compound & space group & functional & G-modulus [GPa] & Young's modulus [GPa] \\
\hline
calcium telluride & P6$_3$/mmc, hexagonal & DFT (r2SCAN) & 26 & 64 \\
Tl$_8$Cd$_3$Zn$_9$Te$_{16}$ & P2, monoclinic & DFT (r2SCAN) & 9 & 24 \\
NiMn$_5$N$_5$ & P4/nmm, tetragonal & DFT (r2SCAN) & 116 & 288 \\
GaAl$_4$As$_5$ & I-4, tetragonal & DFT (r2SCAN) & 45 & 113 \\
Cu$_5$Zn$_4$Al & P4/m, tetragonal & DFT (r2SCAN) & 47 & 127 \\
Sb$_4$TeSe$_5$ & P2$_1$/m, monoclinic & r2SCAN+rVV10 & 12 & 31 \\
SrNi$_2$Ge & P6$_3$/mmc, hexagonal & DFT (PBEsol) & 36 & 93 \\
LiSc$_2$CoC$_4$ & Immm, orthorhombic & DFT (PBEsol) & 98 & 246 \\
SrLaGaSnO6 & Pc & DFT (r2SCAN) & 81 & 210 \\
Hg$_2$Ge$_2$AsP$_3$ & C2, monoclinic & DFT (r2SCAN) & 38 & 96 \\
Mg4Hf11N16 & I4/mmm & DFT (r2SCAN) & 175 & 422 \\
Ni$_3$PtSi$_4$ & P2$_1$/m, monoclinic & DFT (r2SCAN) & 92 & 236 \\